{"formula": "KIn4", "sg": "I4/mmm", "xc": "r2SCAN+rVV10", "energy of formation [eV/atom]": -0.24}
{"formula": "InTeF7", "sg": "P1", "xc": "r2SCAN+rVV10", "energy of formation [eV/atom]": -2.44}